We ran r2SCAN+rVV10 on the reaction O-[C4H12NSi]* + MoCl5 → O-MoCl4* + [C4H12NSi]Cl at a full inhibitor layer of bis(dimethylamino)dimethylsilane (bound by SiMe2(NMe2)2 + H* → SiC4H12N* + C2H7N; 3.1 per nm²), less one molecule per cell, on amorphous Ta₂O₅ surface with an OH density of 4.7 nm⁻² (in-plane cell area 1.27 nm²) (remark: not checked against measurements; an unconfirmed saddle; one patch of a glass that a learned potential made; other bonds change too; the slab has a lower form) and found that its saddle-point energy relative to the isolated reactants is 0.70 eV.
We ran r2SCAN on a W-for-Al substitution in ordered Sc₀.₁₂₅Al₀.₈₇₅N [Cm, monoclinic] (ordered compound, not a random alloy, Wyckoff site 2a, 4 × N at d_avg = 1.91 Å) and found that its closest tungsten–nitrogen distance, charge state -2 is 2.05 Å and its displacement of W from the lattice site in charge state -2 is 0.33 Å.